First-principles data

C₁₃H₁₀O₃ (P1̄); HSE06; calculated E_gap 3.7 eV
Ir₂LaO₆ (P3̄1m); HSE06; calculated E_gap 0.7 eV
In₅PtMg (P4/mmm); r2SCAN; calculated E_gap 0.0 eV
CsCe2NiS5 (Immm); r2SCAN; calculated E_gap 0.0 eV
Rb₂Fe(SO₄)₂·6H₂O (P2₁/c); HSE06; calculated E_gap 4.3 eV
Pu₂ThCeP₄ (P2/m); HSE06; calculated E_gap 0.0 eV
IrNi₂MgO₆ (R3); HSE06; calculated E_gap 0.9 eV
Au₁₁Sr₃ (Immm); r2SCAN; calculated E_gap 0.0 eV
LaKFr₂Br₆ (Fm3̄m); r2SCAN+rVV10; calculated E_gap 4.7 eV
MnRbPS₄ (I4/mcm); HSE06; calculated E_gap 2.4 eV
CuK₂Cl₃F (Amm2); HSE06; calculated E_gap 3.1 eV
YMoON2 (P1); HSE06; calculated E_gap 0.0 eV
C15 TbMn2 (Fd-3m); r2SCAN (remark: 4f levels left out); calculated E_gap 0.0 eV
Au₂NaK₃As₂ (Pm); HSE06; calculated E_gap 1.3 eV
C₁₀H₂₀Cl₃NbO₂ (P1̄); HSE06; calculated E_gap 3.4 eV
C₄H₇LiO₂ (P2₁/c); HSE06; calculated E_gap 7.0 eV